{"compound": "Pb3CdTe4", "space_group": "R-3m, rhombohedral", "method": "HSE06", "calculated energy gap [eV]": 0.81}
{"compound": "SnBiS", "space_group": "C2/m, monoclinic", "method": "vdW-DF-cx", "calculated energy gap [eV]": 0.00}
{"compound": "A15 Cr3Ir", "observed": "band gap = 0 eV (a metal, no gap)", "method": "LDA", "calculated energy gap [eV]": 0.00}
{"compound": "Sn2WMoS8", "space_group": "P3m1, trigonal", "system": "ε = -1.5% along [1-100], all other strain components zero", "method": "r2SCAN+D3(BJ)", "calculated energy gap [eV]": 0.00}
{"compound": "K2TiBr4I2", "space_group": "C2/m, monoclinic", "method": "M08-HX", "calculated energy gap [eV]": 5.11}
{"compound": "KOsF6", "space_group": "R-3, rhombohedral", "method": "DD-r2SCANH", "calculated energy gap [eV]": 6.96}
{"compound": "Cu2CdSnSe3Te", "space_group": "Amm2", "method": "AM05", "calculated energy gap [eV]": 0.00}
{"compound": "C2H8BrN", "space_group": "C2/m, monoclinic", "system": "with the lattice vectors of C2H8IN", "method": "N12", "calculated energy gap [eV]": 4.72}
{"compound": "Zr6Co4AgAu", "space_group": "I4/mmm, tetragonal", "system": "+0.5% strain applied along the [001] axis", "method": "HSE06", "calculated energy gap [eV]": 0.00}
{"compound": "Hg3S2Se", "space_group": "P-4m2, tetragonal", "system": "P-4m2 site ordering, fraction of unlike pairs = 22%", "method": "revPBE0", "calculated energy gap [eV]": 0.79}
{"compound": "Ba2UCrO6", "space_group": "Fm-3m, cubic", "method": "HSE06", "calculated energy gap [eV]": 3.83}
{"compound": "Tl2Ga2S3Se", "space_group": "R3m, rhombohedral", "method": "r2SCANh", "calculated energy gap [eV]": 0.80}
{"compound": "YGe2", "space_group": "I4/mmm, tetragonal", "observed": "YGe2 (phase not stated): band gap = 0 eV (a metal, no gap)", "method": "HSE12s", "calculated energy gap [eV]": 0.00}
{"compound": "beta-WO3", "space_group": "Pbcn, orthorhombic", "system": "+1.2% strain applied along the [001] axis", "observed": "WO3 (P21/c): band gap = 2.7 eV (n-type)", "method": "PBEsol", "calculated energy gap [eV]": 1.42}
{"compound": "VTi2C2", "space_group": "P6_3/mmc, hexagonal", "method": "LDA", "calculated energy gap [eV]": 0.00}
{"compound": "ZrTa3Zn2", "space_group": "Fmm2, orthorhombic", "method": "r2SCAN", "calculated energy gap [eV]": 0.00}
{"compound": "Nb5MnRh4", "space_group": "P4/mmm, tetragonal", "method": "BEEF-vdW", "calculated energy gap [eV]": 0.00}
{"compound": "InAl3SbAs3", "space_group": "P3m1, trigonal", "method": "rSCAN", "calculated energy gap [eV]": 0.88}
{"compound": "C4H8N3O4As", "space_group": "P1, triclinic", "system": "with the lattice vectors of C4H8N3O4P", "method": "B3PW91", "calculated energy gap [eV]": 5.01}
{"compound": "Ga4SbAs3", "space_group": "P6_3mc, hexagonal", "observed": "GaAs0.75Sb0.25 (alloy, F-43m): band gap = 1.08 eV (film, 300 K, photoemission)", "method": "evGW@r2SCAN", "calculated energy gap [eV]": 1.05}
{"compound": "WPd8", "space_group": "I4/mmm, tetragonal", "system": "with the lattice vectors of WRu8", "method": "r2SCAN", "calculated energy gap [eV]": 0.00}
{"compound": "CuCPS", "space_group": "R3m, rhombohedral", "method": "HSE06", "calculated energy gap [eV]": 1.52}
{"compound": "HgCd7S6Se2", "space_group": "P3m1", "method": "PBEsol+U", "calculated energy gap [eV]": 0.40}
{"compound": "Ni3CuAl2", "space_group": "P3m1, trigonal", "system": "(11-20) in-plane biaxial strain of -1.2%", "method": "HISS", "calculated energy gap [eV]": 0.00}
{"compound": "AlAsO4", "space_group": "Cmcm, orthorhombic", "system": "with the lattice vectors of AlNbO4", "method": "sX-LDA", "calculated energy gap [eV]": 3.85}
{"compound": "PtFe4Ni3", "space_group": "C2, monoclinic", "system": "+3% strain applied along the [100] axis", "method": "HSE06", "calculated energy gap [eV]": 0.00}
{"compound": "LuScH2Br4", "space_group": "P-6m2, hexagonal", "method": "DD-r2SCANH", "calculated energy gap [eV]": 4.52}
{"compound": "Y3NbO7", "space_group": "Cmcm, orthorhombic", "method": "DD-RSH-CAM+SOC", "calculated energy gap [eV]": 5.55}
{"compound": "FeCu4CoAl6", "space_group": "Amm2, orthorhombic", "method": "HSE06", "calculated energy gap [eV]": 0.00}
{"compound": "Pd4AuCuSn2", "space_group": "Pmmm, orthorhombic", "system": "(001) in-plane biaxial strain of -3%", "method": "HSE06", "calculated energy gap [eV]": 0.00}
{"compound": "RhCu4Al5", "space_group": "C2/m, monoclinic", "system": "+4.5% biaxial strain in (010), no Poisson relaxation", "method": "HSE06", "calculated energy gap [eV]": 0.00}
{"compound": "ReRu2Sb", "space_group": "I4/mmm, tetragonal", "method": "r2SCAN", "calculated energy gap [eV]": 0.00}